DFT results

Q: What does r2SCAN give for Li2Mn2GaTe5 in No. 1?
A: The energy above competing phases is 70 meV/atom.

Task: estimate the r2SCAN+rVV10 result for BiSnGeO5 in No. 1.
Answer: energy above competing phases 98 meV/atom and cohesive energy 4.68 eV/atom